Computed values

Within HSE, a C_{Mg} center in MgZnSe2 (No. 115) (ordered phase of the alloy) is found to have a distance from the C atom to its nearest neighbour, Se (charge +2) of 2.03 Å, a displacement of the C atom from the lattice site (charge +2) of 0.02 Å, a distance from the C atom to its nearest neighbour, Se (charge +1) of 1.93 Å, a displacement of the C atom from the lattice site (charge +1) of 0.61 Å, a distance from the C atom to its nearest neighbour, Se (charge 0) of 1.68 Å and a displacement of the C atom from the lattice site (charge 0) of 2.58 Å.
Within DD-RSH-CAM, a C_{i} center in MgZn7Se8 (No. 216) (ordered phase of the alloy) is found to have a distance from the C atom to its nearest neighbour, Se (charge +3) of 1.89 Å, a distance from the C atom to its nearest neighbour, Se (charge +2) of 1.85 Å, a distance from the C atom to its nearest neighbour, Se (charge +1) of 1.73 Å, a distance from the C atom to its nearest neighbour, Se (charge 0) of 1.80 Å, a distance from the C atom to its nearest neighbour, Se (charge -1) of 1.88 Å and a distance from the C atom to its nearest neighbour, Se (charge -2) of 1.94 Å.